Simulation summary

At the optB88-vdW//r2SCAN+rVV10 level, TiCl4 adsorbed on a full inhibitor layer of butanethiol (bound by BuSH → C4H9S* + ½ H2; 5.6 per nm²) on bare TiN(100) (1.78 nm² cell) (remark: not checked against measurements; the reference layer relaxed to a lower form) shows a molecular adsorption energy (negative if bound) of -0.49 eV.
At the r2SCAN+rVV10 level, bis(cyclopentadienyl)cobalt adsorbed on a full inhibitor layer of butanethiol (bound by BuSH → C4H9S* + ½ H2; 6.1 per nm²), less one molecule per cell, on clean copper (111) surface (1.48 nm² cell) (remark: not checked against measurements) shows a molecular adsorption energy (negative if bound) of -0.62 eV.
According to r2SCAN+rVV10, pyridine adsorbed on a-Al2O3 with an OH site density of 7.2 sites/nm² (1.11 nm² cell) (remark: not checked against measurements; includes a surface proton's move; one patch of a glass that a learned potential made; the slab has a lower form) has a molecular adsorption energy (negative if bound) of -1.47 eV.
At the rev-vdW-DF2//r2SCAN+rVV10 level, pentakis(dimethylamido)tantalum adsorbed on a full inhibitor layer of bis(dimethylamino)dimethylsilane (bound by SiMe2(NMe2)2 + H* → SiC4H12N* + C2H7N; 2.1 per nm²), less one molecule per cell, on a-SiO2 with an OH site density of 4.1 sites/nm² (1.45 nm² cell) (remark: not checked against measurements; one patch of a glass that a learned potential made; the reference layer relaxed to a lower form; the slab has a lower form) shows a molecular adsorption energy (negative if bound) of -0.79 eV.
At the r2SCAN+rVV10 level, ZrCl4 adsorbed on a full inhibitor layer of aniline (bound by aniline → C6H6N* + ½ H2; 2.0 per nm²) on clean tungsten (110) surface (1.48 nm² cell) (remark: not checked against measurements; the reference layer relaxed to a lower form) shows a molecular adsorption energy (negative if bound) of -2.42 eV.
At the HSE06-D3(BJ)//r2SCAN+rVV10 level, HfCl4 adsorbed on a full inhibitor layer of trichloro(propyl)silane (bound by Si(nPr)Cl3 + H* → SiC3H7Cl2* + HCl; 2.6 per nm²) on amorphous Si3N4 with 4.3 NH2 and 4.3 NH per nm² (1.16 nm² cell) (remark: not checked against measurements; one patch of a glass that a learned potential made; the slab has a lower form) shows a molecular adsorption energy (negative if bound) of -0.76 eV.
According to HSE06-D3(BJ)//r2SCAN+rVV10, tetrakis(dimethylamido)hafnium adsorbed on a full inhibitor layer of methoxytrimethylsilane (bound by SiMe3(OMe) + H* → SiC3H9* + CH4O; 2.5 per nm²) on a-HfO2 with an OH site density of 6.7 sites/nm² (1.19 nm² cell) (remark: not checked against measurements; one patch of a glass that a learned potential made) has a molecular adsorption energy (negative if bound) of -1.02 eV.
At the optB88-vdW//r2SCAN+rVV10 level, TiCl4 adsorbed on clean ruthenium (0001) surface (1.01 nm² cell) (remark: not checked against measurements) shows a molecular adsorption energy (negative if bound) of -2.89 eV.